the reaction Ni(acac)2* → Ni(acac)* + acac* on Al/Ni-terminated NiAl(110) precovered with 21.9 Ni per nm², 1.64 nm² cell, acac: acetylacetonate by RPBE//rev-vdW-DF2 (remark: may include the slab's own magnetism; only an estimate, as no saddle converged) → transition-state energy referenced to the vapour-phase reactant 0.10 eV
reaction AlH(Cp)* → AlH* + (Cp)* on Al-terminated D023-ZrAl3(110) by optB88-vdW//rev-vdW-DF2 (remark: the same calculation in rev-vdW-DF2 missed its lab check) → activation energy (E_a) relative to the adsorbed reactant state 0.46 eV
amorphous In-Ga-Zn oxide (In:Ga:Zn = 3:2:1), In atom (bonded to 5 O and 1 H; to 5 O without the defect; 1.89 Å from the defect) at interstitial H (charge -1; as H on metal; nearest metals In at 1.9 Å, In at 1.9 Å, Zn at 2.3 Å, In at 2.7 Å and Ga at 3.3 Å) by HSE06 on r2SCAN geometries (remark: such values missed their lab check, which had only other elements; a learned potential made the glass; usually not the lowest form at this charge) → ¹¹⁵In nuclear quadrupole coupling constant (C_Q) -168 MHz
4H-SiC [P63mc], Be_Si-Ti_Si, on the hexagonal site of Si and the quasi-cubic site of Si, net spin 1 μB at charge -1 and 0 μB at charge -2 by DD-r2SCAN (remark: the carrier changes its orbital on the way; such barriers missed their lab check, and real ones can be far lower) → electron capture barrier E_b (classical, CCD, initial charge state q = -1) 0.79 eV, Marcus barrier height for electron trapping at the defect with charge -1 1.14 eV, Marcus barrier for hole capture in charge state -2 0.16 eV
amorphous ternary oxide containing indium and zinc in a mole ratio of 1 to 3, Zn atom (bonded to 5 O at 1.94 to 2.43 Å), defect-free, quenched sample 7 by HSE06 on r2SCAN geometries (remark: such values missed their lab check; a learned potential made the glass) → C_Q (e²qQ/h) of ⁶⁷Zn 27.4 MHz
Ge-I, Bi_Ge-P_Ge, at the measured lattice, charge +1, spin 1/2, about Cs symmetry, nucleus: Ge with 4 Ge at 2.44 to 2.45 Å, 10.46 Å from the atom with the most spin, mean of 2 alike by r2SCAN on HSE06 geometries (remark: this charge is never the stable one; the isotropic part lacks core polarization) → isotropic component of the germanium-73 hyperfine tensor -11.3 MHz, ⁷³Ge dipolar hyperfine constant T (A∥ = a_iso + 2T) -0.43 MHz
aqueous cleavage of the Si-Si bond of SiH3-SiH3 (a cluster model of silicon) by F⁻, 1 further explicit water, etchant at 1 mol/L, associative path by ωB97M-V/C-PCM//B3LYP-D4 (remark: this method missed its lab check; in ωB97M-V/SMD it lies below a neighboring minimum, so is no barrier from that side; with so few waters the separated reactants lie too high, so the etchant seems too reactive) → G_rel of the 1st TS (forming Si–F bond, 25 °C, zero at separated reactants) 19.1 kJ/mol
reconstruction of clean monoclinic HfO2(001) in which 2 F were then put in place of O at 2.8 per nm², recoil ejection of Hf from the surface, kick along the outward normal to the Hf atom, which has 4 Hf-O and 2 Hf-F bonds to the surface and lies 1.21 Å below the highest atom, 1.06 nm² cell at 0 K by HSE06 on r2SCAN geometries (remark: not checked against measurements) → vertical dissociation energy for removing a neutral hafnium atom at fixed geometry 25.61 eV
fluorinated monoclinic HfO2(-111), with 18.3 F per nm², reaction Hf* + 4 F* + 2 CH3SH(g) → Hf vacancy + HfF2(SCH3)2(g) + 2 HF(g) at a top Hf atom (originally bonded to 6 F; already out on the surface, 6.3 Å from its lattice site), in a rebuilt form of the surface, 1.31 nm² cell by rev-vdW-DF2//r2SCAN+rVV10 (remark: r2SCAN+rVV10 missed its lab check on which materials etch; the surface has many rebuilt forms, and lower ones may exist; the surface is metastable, as it has a lower form) → overall ΔE per removed atom 3.86 eV
reaction CH4* → CH3* + H* on Ni-terminated δ-Ni2Si(100) (axes b < a < c) precovered with 7.6 CH3 per nm², 1.05 nm² cell by rev-vdW-DF2 (remark: the layer rearranges into a higher form than its reference, and a lower one may exist; the search may have missed a lower arrangement of the layer) → C-H bond length in the transition state (breaking bond) 1.71 Å, TS imaginary mode frequency with a frozen slab (absolute value) 879 1/cm, net adsorbate charge at the transition state from Bader analysis -0.19 e, ZPE correction to the forward barrier -0.12 eV
sapphire (Al2O3), F_O-Hf_Al, charge -1, spin 1/2, about C1 symmetry, nucleus: Al with 5 O at 1.81 to 2.05 Å, 2.68 Å from the atom with the most spin by HSE06 → ²⁷Al nuclear quadrupole coupling constant (NQCC) -9.96 MHz, EFG asymmetry (V_xx − V_yy)/V_zz 0.35, ∫(ρ↑ − ρ↓) dV over the atom's Voronoi cell 0.123 electrons, s-projected spin magnetization within the atom's PAW sphere 0.024 electrons, l = 1 component of the spin population in the atom's PAW sphere 0.032 electrons, d-orbital spin population in the atom's PAW sphere 0.011 electrons
a single Co adatom on Cu(111) with a quarter monolayer of O by RPBE (remark: not checked against measurements; the search for paths was incomplete; the adatom is metastable, as it's lower once it enters or rearranges the surface; the added element's arrangement is assumed) → minimum activation energy for surface diffusion by hopping 0.597 eV
V_O defect in amorphous In-Sn-Zn oxide, In/Sn/Zn = 3/1/2, mean over sites by HSE06 + transition-state theory with r2SCAN prefactors (remark: a learned potential made the glass; not checked against measurements; leaves out hops that are too fast for the theory, which lowers the mean) → log10(rate/s⁻¹) at T = 250 °C, vacancy migration by the lowest-barrier single hop, charge +2 6.6, log10(rate/s⁻¹) at T = 400 °C, vacancy migration by the lowest-barrier single hop, charge +2 8.1
Pd2Si [P-62m], Ca diffusion by exchange with a vacancy, on Pd's site, paired with a vacancy of Pd by r²SCAN (remark: not checked against measurements; the host rearranges differently round the pair and the lone vacancy) → E_b(solute–vacancy), with E_b > 0 for attraction 0.33 eV
unpassivated clean GaSb(110) surface, reaction H2O(g) → OH* + H* (dissociative adsorption; OH goes to the Ga atom and H to the Sb atom) at two bonded surface atoms (bare Ga and bare Sb), 1.58 nm² cell by transition-state theory on ωB97M-V//r2SCAN+rVV10 (remark: r2SCAN+rVV10 missed its lab check on barriers) → log10 r (r in s⁻¹ per free site), from the gas phase at 1 Torr and 400 °C -3.5, log10 r (r in s⁻¹ per free site), from the gas phase at 1 Torr and 550 °C -2.3, log10 r (r in s⁻¹ per free site), from the gas phase at 1 Torr and 700 °C -1.4, log10 of the rate constant in s⁻¹ from the adsorbed state at 400 °C 1.3, log10 of the rate constant in s⁻¹ from the adsorbed state at 550 °C 3.4, log10 of the rate constant in s⁻¹ from the adsorbed state at 700 °C 4.9
transition state of the first step in aqueous-phase Si-Ge cleavage of the SiGe model compound Si(OH)2F-GeH3 by F⁻, 3 further explicit waters, etchant at 1 mol/L, associative path; at this point: Si-F forms by ωB97M-V/SMD//B3LYP-D4 → Wiberg bond index of the Si–Ge bond to the leaving group 0.88, partial charge on the central Si from IAO population analysis 1.61 e, IAO charge on the leaving Ge 0.13 e, Wiberg index for the partially formed Si-F bond 0.15